First-principles data

## LiCu4PAs2 (#123), at p = 8 GPa
DFT (PBE) results
electronic DOS in a window of about ±0.2 eV centered on the Fermi energy: 0.330 states/eV per atom

## KCuNbN2 (#115)
DFT (PBE) results
electronic DOS in a window of about ±0.2 eV centered on the Fermi energy: 0.556 states/eV per atom

## HfPdSe4 (#10), ε_biax = +3% in the (100) plane
LDA (VWN) results
remark: doubtful
electronic DOS in a window of about ±0.2 eV centered on the Fermi energy: 0.277 states/eV per atom

## RhCuAl2 (#123), +2% (001) biaxial strain, out-of-plane dimension fixed
DFT (PBEsol) results
electronic DOS in a window of about ±0.2 eV centered on the Fermi energy: 0.339 states/eV per atom
⟨vF⟩: 6.504 10⁵ m/s
strain energy per atom: 11.10 meV per atom
average in-plane stress (tensile positive): 6.505 GPa

## Sr2GaMnO5F (Pmmm), +3% shear strain between [100] and [001]
DFT (PBEsol) results
remark: not the ground state; doubtful
electronic DOS in a window of about ±0.2 eV centered on the Fermi energy: 0.091 states/eV per atom
DOS spin polarization near EF: 85.87 %

## Hf3VCN3 (#107)
DFT-LDA results
remark: doubtful
electronic DOS in a window of about ±0.2 eV centered on the Fermi energy: 0.445 states/eV per atom

## HfAlC2 (#166)
DFT (PBEsol) results
electronic DOS in a window of about ±0.2 eV centered on the Fermi energy: 0.532 states/eV per atom
⟨vF⟩: 4.618 10⁵ m/s

## WMoGe2Si2 (#38), +3% (001) biaxial strain, out-of-plane dimension fixed
DFT (PBE) results
remark: doubtful
electronic DOS in a window of about ±0.2 eV centered on the Fermi energy: 0.161 states/eV per atom

## Co2Cu (#123), in the Ga2Cu lattice
DFT (PBE) results
electronic DOS in a window of about ±0.2 eV centered on the Fermi energy: 1.988 states/eV per atom
⟨vF⟩: 1.656 10⁵ m/s
DOS spin polarization near EF: -82.61 %
highest spin magnetic moment among all atomic sites: 1.975 Bohr magnetons

## CuCoPtNi (#47)
MS2 results
electronic DOS in a window of about ±0.2 eV centered on the Fermi energy: 0.582 states/eV per atom
⟨vF⟩: 4.710 10⁵ m/s
DOS spin polarization near EF: -42.66 %
highest spin magnetic moment among all atomic sites: 2.032 Bohr magnetons

## ZrWTe8 (#89), under uniaxial strain of +0.8% in the [110] direction
DFT (PBEsol) results
electronic DOS in a window of about ±0.2 eV centered on the Fermi energy: 0.285 states/eV per atom
strain energy per atom: 0.400 meV per atom
uniaxial stress (tension positive): 0.555 GPa

## NiAs-type TiSb (P63/mmc), started as P63/mmc
r2SCAN meta-GGA results
electronic DOS in a window of about ±0.2 eV centered on the Fermi energy: 0.838 states/eV per atom
⟨vF⟩: 2.655 10⁵ m/s